When Ga2PAs (Cm) (+1.6% uniaxial strain along [001]) is calculated with MACE-MPA-0 (machine-learned potential), the elastic strain energy is 1.619 meV/atom and the longitudinal stress in uniaxial tension (+) or compression (−) is 1.459 GPa.
When ordered GaP0.2As0.6Sb0.2 (R3m) (at the lattice parameters of In5PAs3Sb) is calculated with PBEsol (remark: without LO-TO splitting), the maximum zone-center phonon frequency (no LO-TO splitting) is 257 cm⁻¹.